Calculated properties

| Formula | System | Functional | Remark | Net Rh growth per cycle (100 °C) [atoms/nm²] |
|---|---|---|---|---|
| thermal ALD of Rh on Rh(211) from Rh(acac)3, then O2 | doses: 10 Pa for 2 s then 100 Pa for 10 s, with 5 s purges, acac: acetylacetonate | a mean-field microkinetic model on RPBE//rev-vdW-DF2 (worse than guessing on published processes) | this model missed its lab check; every site acts as a step edge in the model; the model has no sink for the precursor's carbon, so any that stays limits growth; crowding rests on a rough rule; saturation is unsure, as dense layers rebuild the surface; no growth of Rh; that may be false, as this functional puts deposition too far uphill | 0.00 |